Computed values

DFT (r2SCAN) gives a (100)-oriented surface of VO(AsO4) [Pnma, orthorhombic] (outermost layer O, subsurface O2As, from the bulk band edges) an electron affinity of 6.89 eV.

hybrid DFT (HSE06) gives the (0001) Bi4GeS7 surface [P-3m1, trigonal] (outermost layer S, subsurface Bi, S and Ge, from the bulk band edges) an electron affinity of 5.14 eV.

hybrid DFT (HSE06) predicts that the (0001) surface of MoF3 [R-3c] (ending in half a plane of Mo over 3 F, from the bulk band edges) has an electron affinity of 2.99 eV.

hybrid DFT (HSE06) gives the (011) surface of AgPS [Pnma] (ending in Ag over P, from the bulk band edges) an electron affinity of 4.57 eV.

r²SCAN+rVV10 gives the (101) chalcopyrite InGaAs2 surface (outermost layer a half-occupied layer of As, subsurface Ga, from the bulk band edges) an electron affinity of 4.28 eV.

hybrid DFT (HSE06) predicts that the (110) surface of Bi3InS6 [Cmc21] (ending in S over Bi, from the bulk band edges) has an electron affinity of 4.28 eV.

hybrid DFT (HSE06) gives a (001)-oriented surface of Cu3V2O9(O2) [C2/m, monoclinic] (outermost layer a half-occupied layer of O, subsurface 2 O, V and O, from the bulk band edges) an electron affinity of 7.00 eV.

hybrid DFT (HSE06) gives the (10-10) C40 WSi2 surface (outermost layer a half-occupied layer of W, subsurface 2 Si, from the bulk band edges) an electron affinity of 3.55 eV.